Calculated properties

| compound | space group | system | theory | electron affinity χ [eV] |
|---|---|---|---|---|
| monoclinic GeSiO4 | No. 4 | (100) surface plane, 4.3 Å slab | HSE06@PBE | 3.48 |